{"formula": "bare Ru(0001) slab", "case": "reaction HfCp(NMe2)3 → C11H22HfN3* + H* (by C-H scission; HfCp(NMe2)3 = (cyclopentadienyl)tris(dimethylamido)hafnium) at a full inhibitor layer of 1,3-dimethylimidazol-2-ylidene (bound by IMe → C5H7N2* + ½ H2; 3.8 per nm²), less one molecule per cell,, 1.57 nm² supercell", "xc": "rev-vdW-DF2//r2SCAN+rVV10", "remark": "not checked against measurements; a product has no bond to the surface, and might desorb", "ΔE, separated reactants → adsorbed products [eV]": 0.20}
{"formula": "OH on N/Ti-terminated TiN(100)", "xc": "r2SCAN+rVV10//rev-vdW-DF2", "remark": "the same calculation in rev-vdW-DF2 missed its lab check", "E_form using H2O gas and H2 gas as references [eV]": -1.12}
{"formula": "clean Si(001)-2×1 with +3.0% in-plane biaxial strain", "case": "reaction Al (second layer) + Si (top layer) → Al (top layer) + Si (second layer) (direct exchange between the top two layers; the two bonded atoms swap places directly, with no adatom or vacancy to help), 2.51 nm² surface cell", "xc": "RPBE//r2SCAN+rVV10", "remark": "not checked against measurements; a bare dimer is flat rather than buckled in some state; its electronic state is in doubt; on this stretched face a flat dimer may be lower", "activation energy from an intermediate [eV]": 1.57, "reverse reaction barrier [eV]": 1.89}
{"formula": "uncovered (10-10) face of ZnO in the wurtzite structure", "case": "reaction SiMe3(NMe2) → SiMe3* + NMe2* (dissociative adsorption), 1.34 nm² surface cell", "xc": "RPBE//r2SCAN+rVV10", "remark": "r2SCAN+rVV10 missed its lab check on barriers; a structure isn't fully relaxed; charge probably enters the slab's conduction band, so it's sensitive to the k-mesh and method", "reverse reaction barrier [eV]": 0.53}
{"formula": "gas-phase dissociative ionization e⁻ + ZrF4(OMe2) → ZrF4⁺ + Me2O + 2 e⁻", "xc": "PBE0-D3(BJ)//ωB97X-D3(BJ)", "remark": "not checked against measurements", "thermochemical threshold at 0 K [eV]": 14.43}
{"formula": "molecular N2 trapped interstitially in an amorphous In/Ga/Zn oxide, In:Ga:Zn = 3:1:2", "case": "electron chemical potential at the CBM, N2 gas reservoir", "xc": "DD-PBE0", "remark": "a learned potential made the glass; not checked against measurements; without dispersion", "site-to-site standard deviation of the formation energy E_f in the 0 charge state (sites beside voids) [eV]": 0.72}
{"formula": "isolated neutral C–Se atom pair", "case": "lowest electronic state obtained, classical binary collision, repulsive part of the potential only, energy in the centre-of-mass frame", "xc": "scalar-relativistic r2SCAN", "remark": "not checked against measurements", "elastic momentum-transfer cross section Q_m at 100 eV [Å²]": 2.36, "elastic momentum-transfer cross section Q_m at 300 eV [Å²]": 1.31, "elastic momentum-transfer cross section Q_m at 1000 eV [Å²]": 0.593, "elastic momentum-transfer cross section Q_m at 3000 eV [Å²]": 0.250}
{"formula": "amorphous HfO2 between TiN(001) electrodes with 5.2 more O per nm²", "case": "O atom (bonded to 3 Hf at 2.03 to 2.16 Å; 2.2 Å from the defect's centre; 4.1 Å into the amorphous HfO2 from the electrode's outer plane) at an O vacancy (4.2 Å into the amorphous HfO2 from the electrode's outer plane) in a stack", "xc": "LAK ΔSCF on r2SCAN geometries", "remark": "atoms' shifts narrowly missed their lab check; one small model of the interface; the stack has a lower, rebuilt form; includes a wider rearrangement of the stack; the shift's zero is unsure by a few tenths of an eV", "ΔBE(O 1s) vs. the defect-free a-HfO2 average at 3–5.5 Å from the metal [eV]": 0.57}
{"formula": "tetragonal MoSi2", "sg": "I4/mmm, no. 139", "case": "C11b phase, under uniaxial compressive stress along [001]", "xc": "DFT (r2SCAN)", "deformation energy (0.8% compressive strain) [meV atom⁻¹]": 1.4, "deformation energy (2% compressive strain) [meV atom⁻¹]": 9.0, "deformation energy (4% compressive strain) [meV atom⁻¹]": 38.1, "deformation energy (6% compressive strain) [meV atom⁻¹]": 91.1, "deformation energy (8% compressive strain) [meV atom⁻¹]": 171.9, "deformation energy (10% compressive strain) [meV atom⁻¹]": 284.3}
{"formula": "wurtzite ZnO with 41.7% Mg on the cation sublattice", "case": "stress-free, one Zn28Mg20O48 SQS, most favourable unconstrained ferroelectric reversal path identified in a cell of 48 f.u.", "xc": "r2SCAN+rVV10", "remark": "not checked against measurements; its saddle is one of uniform reversal", "ferroelectric switching barrier [meV per formula unit]": 40.1}
{"formula": "gaseous RuMeCl", "case": "name: chloro(methyl)ruthenium", "xc": "ωB97M-V//ωB97X-D3(BJ)", "Ru-centred 4d character of the orbital holding the additional electron in the structurally relaxed anion [%]": 45, "Ru-centred 5s character of the orbital holding the additional electron in the structurally relaxed anion [%]": 42, "C-centred 2p character of the orbital holding the additional electron in the structurally relaxed anion [%]": 11, "RMS radius of the excess-electron orbital in the relaxed anion [Å]": 1.7}
{"formula": "P21/c-phase ZrO2 with 6.25% of cation sites Y, 3.12% of cation sites Ge and 1.56% of O sites vacant to compensate charge", "case": "fully relaxed, single Zr29Y2GeO63 SQS", "xc": "r2SCAN+rVV10", "remark": "not checked against measurements", "ΔE relative to the polar Pca2_1 phase [meV per formula unit]": -19.8}
{"formula": "gas-phase reaction Ge(tfac)2 → Ge(tfac) + tfac", "case": "tfac: trifluoroacetylacetonato", "xc": "a collision-limit estimate on r2SCAN-D4//PBE0-D3(BJ)", "remark": "not checked against measurements", "maximum possible log10 k∞ at 200 °C, k∞ in s⁻¹": -14.7, "maximum possible log10 k∞ at 300 °C, k∞ in s⁻¹": -8.4, "maximum possible log10 k∞ at 400 °C, k∞ in s⁻¹": -4.0}
{"formula": "amorphous oxide with a metal composition of In:Ga:Zn = 1:1:4", "case": "O atom (bonded to 1 In and 3 Zn; 3.59 Å from the defect) at an O vacancy (charge +2; the missing O was bonded to 1 In and 3 Zn; nearest metals Zn at 2.4 Å, Zn at 2.4 Å, Zn at 2.4 Å, In at 2.6 Å and Zn at 3.1 Å)", "xc": "HSE06 on r2SCAN geometries", "remark": "such values missed their lab check; a learned potential made the glass; includes a lasting rearrangement of the glass", "¹⁷O quadrupolar coupling constant C_Q [MHz]": -2.97}
{"formula": "β-Si3N4(0001) with 6.0 NH2/nm² and 6.0 NH/nm²", "case": "loss peak (mostly the bend of NH bonded to two Si) in the infrared difference spectrum (after less before, reacting groups only, field normal to the surface, 20 cm-1 line width) of the step N-H* + SiMe2(NMe2)2 → N-SiMe2(NMe2)* + HNMe2, cell area 1.5 nm²", "xc": "r2SCAN+rVV10", "remark": "not checked against measurements; the product may have lower forms", "integrated IR intensity of a single line as high as the loss peak, per cell [km/mol]": 9.1}
{"formula": "gaseous Al(acac)", "case": "name: (acetylacetonato)aluminium", "xc": "binary-encounter-Bethe (BEB) theory on Hartree-Fock orbitals with an ωB97M-V threshold", "remark": "not checked against measurements", "total electron ionization cross section at 8 eV [Å²]": 0.298, "total electron ionization cross section at 10 eV [Å²]": 1.23, "total electron ionization cross section at 12 eV [Å²]": 2.25, "total electron ionization cross section at 15 eV [Å²]": 3.64, "total electron ionization cross section at 20 eV [Å²]": 6.66, "total electron ionization cross section at 30 eV [Å²]": 11.5}
{"formula": "amorphous oxide with a metal composition of In:Ga:Zn = 2:2:1", "case": "Ga atom (bonded to 5 O at 1.89 to 2.00 Å), defect-free quenched configuration #4", "xc": "DFT (r2SCAN)", "remark": "such values missed their lab check; a learned potential made the glass", "quadrupole interaction constant C_Q of the ⁷¹Ga nucleus [MHz]": 21.8, "EFG asymmetry parameter η": 0.42}
{"formula": "t-HfO2 (110) slab in vacuum (P42/nmc, 6 cation layers)", "case": "indices for (a, b, c) = (3.6, 3.6, 5.2) Å, 1 HCl(ads) per 26 Å² on each side", "xc": "r2SCAN on r2SCAN+rVV10 geometries", "remark": "not checked against measurements; the film left that phase as it relaxed, and what it became depends on the search; sensitive to the arrangement of H", "absolute difference in E_vac between the top and bottom surfaces [eV]": 0.00}
{"formula": "bare GaN(11-20) surface", "case": "reaction SiH4(g) → SiH3* + H* (dissociative adsorption; SiH3 goes to the N atom and H to the Ga atom) at two bonded surface atoms (bare Ga and bare N), 1.14 nm² surface cell", "xc": "r2SCAN+rVV10", "interatomic distance of the newly created Si-N bond in the reaction product [Å]": 1.72, "interatomic distance of the newly created H-Ga bond in the reaction product [Å]": 1.54}
{"formula": "4H-SiC (P63mc) with Ga on 2.08% of the C sites (1.0×10²¹ cm⁻³)", "case": "periodic array of neutral dopants, site beside 4 Si (hexagonal), at the undoped r2SCAN lattice, site symmetry 3m, no spin-orbit coupling", "xc": "DFT (r2SCAN)", "remark": "not checked against measurements; another form is close in energy, and other methods may prefer it", "net magnetic moment per dopant [Bohr magnetons]": 1, "magnetisation projected onto the Ga atom [Bohr magnetons]": 0.22, "magnetic moment on the nearest neighbors of Ga [Bohr magnetons]": 0.17}
{"formula": "gaseous Ga(NH2)3", "case": "name: triamidogallium", "xc": "binary-encounter-Bethe (BEB) theory on Hartree-Fock orbitals with an ωB97M-V threshold", "remark": "not checked against measurements", "Maxwellian EII rate coefficient at kT_e = 2 eV [m³/s]": 3e-16, "Maxwellian EII rate coefficient at kT_e = 3 eV [m³/s]": 2.2e-15, "Maxwellian EII rate coefficient at kT_e = 5 eV [m³/s]": 1.4e-14, "Maxwellian EII rate coefficient at kT_e = 10 eV [m³/s]": 7e-14}
{"formula": "reaction SiN(CH3)2* + H* → HN(CH3)2* + Si* on Si-terminated C54-TiSi2(111)", "xc": "harmonic transition-state theory on RPBE//rev-vdW-DF2", "remark": "the surface itself rearranges; the saddle is only one stage's, and another may be higher; DFT didn't follow the whole path", "common logarithm of the rate constant of the back reaction in s⁻¹ per site, at 300 °C and unit coverages": 3.9}
{"formula": "amorphous SiO2 surface with an OH density of 4.1 nm⁻²", "case": "reaction O-H* + (O)2Hf(NEtMe)2* → (O)3Hf(NEtMe)* + HNEtMe (later ligand exchange; following O-H* + Hf(NEtMe)4 → O-Hf(NEtMe)3* + HNEtMe and then O-H* + O-Hf(NEtMe)3* → (O)2Hf(NEtMe)2* + HNEtMe; the grafted Hf is bonded to two O of the surface), 1.45 nm² surface cell", "xc": "ωB97M-V//r2SCAN+rVV10", "remark": "not checked against measurements; one patch of a glass that a learned potential made", "E_rxn to the isolated products, best site sampled [eV]": 0.11}
{"formula": "wurtzite AlN with 4.17% Zn and 4.17% Ge on the cation sublattice", "case": "fully relaxed, single Al44Zn2Ge2N48 SQS", "xc": "r2SCAN+rVV10", "remark": "this method missed its lab check", "piezoelectric coupling coefficient k_t^2 [%]": 6.1}